Computed values

NbWGe (P-62m) by PET-OMAD-S (machine-learned potential) => bulk modulus K 218 GPa
monoclinic ordered Cd₀.₅Hg₀.₂₅Mg₀.₂₅S₀.₂₅Se₀.₇₅ (Pm) by PET-OMat-S (machine-learned potential) => bulk modulus K 46 GPa
Ta3Ti2W (Cmmm) by HSE06 => bulk modulus K 181 GPa
cubic NbScO₄ (F4̄3m) by PBEsol => bulk modulus K 77 GPa